TaLaMg2O6 (space group No. 148); DFT (LDA) (remark: doubtful: it includes the strain energy of another functional's geometry); formation energy: -3.27 eV/atom